Formula, Case, Method, Remark, Energy relative to AbC AcA stacking [meV per unit cell], d_int (distance between the layers' facing atomic planes) [Å]
antiparallel bilayer of H-WTe2 on PtS2 in AbC CbC stacking, "sites lettered from the bottom, anions in capitals, strained to a common lattice", rev-vdW-DF2, not checked against measurements; sensitive to the choice of valence shells, 114.87, 3.875